With r²SCAN+rVV10, we obtain for a regular Si-O bond near the interface of SiO2 on Si0.5Ge0.5(001) strained to Si (0.8 Å into the amorphous SiO2 from interface 1, total charge 0, reaction: among the atoms of Si-O + H2O, a step that breaks O-H and forms Si-O, Si-O and O-H) (remark: one path at one site in one model; not checked against measurements) an energy of the reaction-path starting point relative to the neutral site and H2O at infinite separation of -0.49 eV and a relative energy of the final state (zero: separated neutral site and H2O gas molecule) of 0.84 eV.